1. Ga5P3AsSb (Cm), neutral P vacancy (V_P) (site 2 of 3), 30-atom cell: DFT-r2SCAN (remark: doubtful) net magnetic moment of the simulation cell (spin only) 1.001 μB, largest local magnetic moment (spin contribution) 0.136 μB
2. zincblende zinc sulphide (F-43m), neutral Zn vacancy (V_Zn), 32-atom cell: DFT-r2SCAN (remark: doubtful: the moment doesn't fit the electron count, so bands are partly filled on this k-mesh) net magnetic moment of the simulation cell (spin only) 0.883 μB, largest local magnetic moment (spin contribution) 0.088 μB
3. TiZr2HfO8 (Pm), substitutional Bi on the Ti site (Bi_Ti), 1 in 4: DFT-PBEsol (remark: doubtful: the moment doesn't fit the electron count, so bands are partly filled on this k-mesh) net magnetic moment of the simulation cell (spin only) 0.577 μB, largest local magnetic moment (spin contribution) 0.091 μB
4. copper chromium disulfide (R3m), neutral Cu on the Cr site (Cu_Cr), 28-atom cell: DFT-PBEsol (remark: doubtful: the moment doesn't fit the electron count, so bands are partly filled on this k-mesh) net magnetic moment of the simulation cell (spin only) 16.14 μB, largest local magnetic moment (spin contribution) 2.715 μB
5. MoWO6 (P4mm), neutral O vacancy (V_O) (next to 1 Mo), under -1.6% of biaxial strain in the (001) plane, 32-atom cell: DFT-PBE (remark: doubtful: the moment doesn't fit the electron count, so bands are partly filled on this k-mesh) net magnetic moment of the simulation cell (spin only) 0.535 μB, largest local magnetic moment (spin contribution) 0.176 μB
6. Ni3Cs2Se4 (Fmmm), neutral Ni vacancy (V_Ni) (site 2 of 2), 36-atom cell: DFT-PBE (remark: doubtful: the moment doesn't fit the electron count, so bands are partly filled on this k-mesh) net magnetic moment of the simulation cell (spin only) 1.475 μB, largest local magnetic moment (spin contribution) 0.139 μB
7. GaInSeTe (P3m1), substitutional As on the Se site (As_Se) (next to 3 In), 1 in 8: PBE+D3(BJ) (remark: doubtful: the moment doesn't fit the electron count, so bands are partly filled on this k-mesh) net magnetic moment of the simulation cell (spin only) 0.685 μB, largest local magnetic moment (spin contribution) 0.048 μB
8. Sn2CdMgO6 (R3), substitutional In on the Sn site (In_Sn) (site 1 of 2), 1 in 8: vdW-DF-cx net magnetic moment of the simulation cell (spin only) 0.987 μB, largest local magnetic moment (spin contribution) 0.099 μB
9. Cd4SSe3 (P3m1), substitutional Bi on the Se site (Bi_Se) (site 2 of 3), 1 in 12: DFT-PBEsol (remark: doubtful: the moment doesn't fit the electron count, so bands are partly filled on this k-mesh) net magnetic moment of the simulation cell (spin only) 0.668 μB, largest local magnetic moment (spin contribution) 0.189 μB
10. GeSi3O8 (Cmmm), substitutional Sb on the Si site (Sb_Si) (site 1 of 2), 1 in 6: revTPSS (remark: doubtful) net magnetic moment of the simulation cell (spin only) 0.250 μB, largest local magnetic moment (spin contribution) 0.080 μB
11. Ga5P3As2 (Cm), neutral As vacancy (V_As) (site 2 of 2), 30-atom cell: rSCAN (remark: doubtful) net magnetic moment of the simulation cell (spin only) 0.111 μB, largest local magnetic moment (spin contribution) 0.016 μB
12. Rh3LiNa2O6 (C2/m), substitutional P on the O site (P_O) (site 2 of 2), 1 in 18: DFT-r2SCAN net magnetic moment of the simulation cell (spin only) 1 μB, largest local magnetic moment (spin contribution) 0.143 μB
13. MnCd3Te4 (Pmm2), substitutional Bi on the Te site (Bi_Te) (next to 3 Cd and 1 Mn), 1 in 16: DFT (LDA) net magnetic moment of the simulation cell (spin only) 1 μB, largest local magnetic moment (spin contribution) 4.633 μB
14. TiZrHfN3 (P3m1), substitutional vanadium on the Hf site, 1 in 4: HSE03 net magnetic moment of the simulation cell (spin only) 2.156 μB, largest local magnetic moment (spin contribution) 1.874 μB
15. ZrHfSi2O8 (I-4m2), neutral Si vacancy (V_Si) (site 2 of 2), 36-atom cell: DFT (LDA) net magnetic moment of the simulation cell (spin only) 4 μB, largest local magnetic moment (spin contribution) 0.500 μB
16. InBi2SbTe6, substitutional Pb on the Bi site (Pb_Bi) (site 2 of 2) in a sheet, 1 in 4: DFT-PBE (remark: doubtful) net magnetic moment of the simulation cell (spin only) 0.001 μB, largest local magnetic moment (spin contribution) 0.000 μB
17. B3As2Sb (P3m1), neutral As vacancy (site 1 of 2), 24-atom cell: AM05 net magnetic moment of the simulation cell (spin only) 1 μB, largest local magnetic moment (spin contribution) 0.529 μB
18. GaZnPS (R3m), neutral Ga vacancy (V_Ga), 28-atom cell: rSCAN net magnetic moment of the simulation cell (spin only) 3 μB, largest local magnetic moment (spin contribution) 0.301 μB
19. LiHS (Pmc21), neutral H vacancy (site 1 of 2), 24-atom cell: DFT-r2SCAN net magnetic moment of the simulation cell (spin only) 0.997 μB, largest local magnetic moment (spin contribution) 0.510 μB
20. SiGe5N8 (Pm), neutral N vacancy (V_N) (site 6 of 8), 28-atom cell: DFT-PBE (remark: doubtful) net magnetic moment of the simulation cell (spin only) 0.167 μB, largest local magnetic moment (spin contribution) 0.047 μB
21. MoWSe4 (P-6m2), neutral Se on the W site (Se_W), 24-atom cell: PBE0 (remark: doubtful) net magnetic moment of the simulation cell (spin only) 0.500 μB, largest local magnetic moment (spin contribution) 0.135 μB
22. Ti2LaKO6 (P4/mmm), neutral La vacancy (V_La), 40-atom cell: DFT-r2SCAN (remark: doubtful) net magnetic moment of the simulation cell (spin only) 3 μB
23. cesium aluminate (Fd-3m), substitutional Zn on the Al site (Zn_Al), 1 in 8: WC net magnetic moment of the simulation cell (spin only) 1 μB, largest local magnetic moment (spin contribution) 0.084 μB
24. HfO2 (P42/nmc), Ta substituting for Hf, 1 in 8: AM05 net magnetic moment of the simulation cell (spin only) 1 μB, largest local magnetic moment (spin contribution) 0.676 μB